First-principles data

tetragonal Sc₃C₄ (P4/mnc), temp. 600 K by DFT-r2SCAN (remark: metallic, and in good metals electrons carry most of the heat; the lattice part leaves out scattering by electrons, so may be too high) => lattice thermal conductivity (κl) along [100] 4.4 W/m-K, κL along b 4.4 W/m-K, lattice thermal conductivity along the c axis 2.9 W/m-K
monoclinic tricalcium divanadate (Ca₃V₂O₈) (C2/m), Ca 2p3/2 core-level photoemission by DFT-HSE06 => electron binding energy with the valence band edge Ev taken as zero 343.12 eV
orthorhombic YAsSe (Pnma), free carriers (electrons) by r2SCAN + SOC (remark: The undoped crystal's own electrons and holes change the coefficient by 10 μV/K or more up to 10¹⁹ per cm³ at 300 K, up to 10¹⁹ at 600 K and up to 10²⁰ at 900 K, and the second set's often at heavier doping and lower temperature too. Those values hang on the gap, and on giving electrons and holes the same relaxation time. r2SCAN usually makes a gap too narrow. HSE06 gives these bands a gap of 0.10 eV) => thermopower at 900 K for a doping level of 1e+18 cm⁻³ -118 uV/K, thermopower at 900 K for a doping level of 1e+19 cm⁻³ -130 uV/K, thermopower at 900 K for a doping level of 1e+20 cm⁻³ -154 uV/K, thermopower at 900 K for a doping level of 1e+21 cm⁻³ -62 uV/K
tetragonal ordered Mg₀.₅Cd₀.₅SiAs₂ (I4̄) by DFT-r2SCAN => large-polaron binding energy for holes 7 meV, electron Fröhlich polaron binding energy 6 meV